First-principles data

r2SCAN gives BaPt<sub>3</sub> (R-3m) a plasma energy of 5.53 eV, a square root of the mean-square Fermi velocity of 7.88 ×10⁵ m/s, a product of resistivity and mean free path of 13.1 ×10⁻¹⁶ Ω m², a minimum plasma frequency of 1.53 eV, a maximum Drude plasma frequency of 6.68 eV and a ρ<sub>0λ</sub> along the best axis of 8.98 ×10⁻¹⁶ Ω m².
r2SCAN gives ThPd<sub>6</sub>Hg (P4/mmm) an imaginary dielectric function ε<sub>2</sub> (interband only) at 3 eV of 17 and an imaginary dielectric function ε<sub>2</sub> (interband only) at 5 eV of 7.9.
r2SCAN predicts that BaSr<sub>4</sub>Pd (C2/c) has a modulus of the palladium nuclear quadrupole coupling e²Qq/h of 24.2 MHz and a frequency of the uppermost Pd NQR line of 6.83 MHz.
r2SCAN predicts that Rh2B (Pnma) has a plasma energy of 3.27 eV, a square root of the mean-square Fermi velocity of 2.51 ×10⁵ m/s, a product of resistivity and mean free path of 12.8 ×10⁻¹⁶ Ω m², a minimum plasma frequency of 2.93 eV, a maximum Drude plasma frequency of 3.47 eV and a ρ<sub>0λ</sub> along the best axis of 11.3 ×10⁻¹⁶ Ω m².
r2SCAN+U predicts that Sr2CoO3Cl (P21/m) has an elastic constant C<sub>46</sub> of -2.9 GPa.
r2SCAN+rVV10 predicts that CaAuScTe<sub>3</sub> (P2<sub>1</sub>/m) has an electron occupation of the 5p subshell per tellurium atom of 4.8 and a band center ε_5p − E<sub>VBM</sub> of occupied Te states of -2.95 eV.
r2SCAN predicts that MgZn6Ga (Pmm2) has a N_3d(E<sub>F</sub>) of Zn in states/(eV·Zn atom) of 0.006, a N_4s(E<sub>F</sub>) of Ga in states/(eV·Ga atom) of 0.089 and a N_4p(E<sub>F</sub>) of Ga in states/(eV·Ga atom) of 0.34.
r2SCAN+rVV10 shifted to the HSE06 gap predicts that BaAgTaS<sub>4</sub> (P2<sub>1</sub>/m) has a RI at 589 nm (along b) of 2.53, a principal index of refraction at λ = 589 nm with vibration direction 23° from c of 2.60 and a refractive index at 589 nm for light polarized at 38° to a of 2.68.
r2SCAN gives La<sub>3</sub>Sn (Pm-3m) an average Bader charge of La of 0.62 e and an average Bader charge of Sn of -1.86 e.
r2SCAN predicts that Ba<sub>3</sub>LaCd<sub>4</sub> (P4/mmm) has a plasma energy of 3.30 eV, a square root of the mean-square Fermi velocity of 4.96 ×10⁵ m/s, a product of resistivity and mean free path of 23.4 ×10⁻¹⁶ Ω m², a minimum plasma frequency of 2.26 eV, a maximum Drude plasma frequency of 3.71 eV and a ρ<sub>0λ</sub> along the best axis of 18.7 ×10⁻¹⁶ Ω m².
r2SCAN+rVV10 shifted to the HSE06 gap gives CsTlAg<sub>2</sub>Br<sub>6</sub> (R3) a calculated absorption onset energy minus bandgap of 0.26 eV, a direct absorption onset at α = 10 μm⁻¹ of 1.84 eV, an α<sub>dir</sub>(589 nm) of 3.4 per μm and a photovoltaic efficiency limit of a 0.5 μm film from direct optical transitions of 26.2 %.
r2SCAN+rVV10 predicts that SrLa<sub>4</sub>Se<sub>5</sub> (I4/mmm) has a plasma energy of 4.30 eV, a square root of the mean-square Fermi velocity of 6.30 ×10⁵ m/s, a product of resistivity and mean free path of 17.7 ×10⁻¹⁶ Ω m², a minimum plasma frequency of 3.23 eV, a maximum Drude plasma frequency of 4.75 eV and a ρ<sub>0λ</sub> along the best axis of 14.7 ×10⁻¹⁶ Ω m².
r2SCAN predicts that Ti<sub>2</sub>RhGa (P4/mmm) has a ratio of absorption cross-section to particle volume for a small sphere suspended in water at wavelengths of 400 to 700 nm of 16 μm²/μm³ and a ratio of absorption cross-section to particle volume for a small sphere suspended in water at wavelengths of 700 to 1350 nm of 4.9 μm²/μm³.
r2SCAN gives Sc<sub>3</sub>PdZn<sub>3</sub>Ge<sub>2</sub> (P-62m) a real part ε<sub>1</sub> of the complex permittivity for 633 nm light of 6.1 and a dielectric loss factor ε″ at 633 nm wavelength of 19.
r2SCAN+U gives CaCo(PO<sub>4</sub>)<sub>2</sub> (C2/m) a magnetization M of 0.25 μB per atom.
HSE06 gives Cs<sub>2</sub>WI<sub>2</sub>Cl<sub>4</sub> (I4/mmm) a calculated minimum direct band gap of 1.39 eV.
r2SCAN+rVV10 predicts that Rb2LiCuCl4 (Fddd) has a modulus of the lithium nuclear quadrupole coupling e²Qq/h of 0.0086 MHz, a frequency of the uppermost Li NQR line of 0.0043 MHz, an electric field gradient (EFG) V<sub>zz</sub> at copper nuclei of -1.05 ×10²¹ V/m², a (V<sub>xx</sub> − V<sub>yy</sub>)/V<sub>zz</sub> at the Cu site of 0.21, a modulus of the copper nuclear quadrupole coupling e²Qq/h of 5.58 MHz and a frequency of the uppermost Cu NQR line of 2.81 MHz.
r2SCAN predicts that KAu(IO<sub>3</sub>)<sub>4</sub> (P1) has a rigidity modulus of 15.1 GPa, a modulus of elasticity of 36.2 GPa, a lateral contraction ratio ν of 0.20, a crystallographic density D<sub>x</sub> of 5.20 g/cm3, a bulk modulus of 18.9 GPa and a universal anisotropic index of 1.3.
r2SCAN+rVV10 gives BTe<sub>3</sub>O<sub>3</sub>F<sub>15</sub> (P6<sub>3</sub>/m) an electric field gradient (EFG) V<sub>zz</sub> at boron nuclei of 2.35 ×10²¹ V/m², a (V<sub>xx</sub> − V<sub>yy</sub>)/V<sub>zz</sub> at the B site of 0.00, a modulus of the boron nuclear quadrupole coupling e²Qq/h of 2.31 MHz, a frequency of the uppermost B NQR line of 1.15 MHz, an electric field gradient (EFG) V<sub>zz</sub> at tellurium nuclei of -4.53 ×10²¹ V/m² and a (V<sub>xx</sub> − V<sub>yy</sub>)/V<sub>zz</sub> at the Te site of 0.29.
r2SCAN+rVV10 shifted to the HSE06 gap predicts that Rb₂CuHCl₆ (I4/mmm, tetragonal) has a n<sub>o</sub>(589 nm) of 3.38 and a c-axis refractive index at 589 nm of 2.02.
r2SCAN gives TiVW<sub>2</sub> (Immm) an imaginary dielectric function ε<sub>2</sub> (interband only) at 3 eV of 18 and an imaginary dielectric function ε<sub>2</sub> (interband only) at 5 eV of 20.
r2SCAN + SOC predicts that SrZr(AsO<sub>4</sub>)<sub>2</sub> (P-3m1) has an electronic band gap at the r2SCAN+SOC level of 4.20 eV.
r2SCAN predicts that Ba<sub>7</sub>Zr(BO<sub>3</sub>)<sub>6</sub> (R-3) has a modulus of the boron nuclear quadrupole coupling e²Qq/h of 2.53 MHz and a frequency of the uppermost B NQR line of 1.30 MHz.
r2SCAN+U predicts that Mn2(SO4)(OH)2 (C2/c) has an electron occupation of the 3d subshell per manganese atom of 5.2, a band center ε_3d − E<sub>VBM</sub> of occupied Mn states of -2.21 eV, an electron occupation of the 1s subshell per hydrogen atom of 0.3, a band center ε_1s − E<sub>VBM</sub> of occupied H states of -6.79 eV, an electron occupation of the 3p subshell per sulfur atom of 1.2 and a band center ε_3p − E<sub>VBM</sub> of occupied S states of -7.72 eV.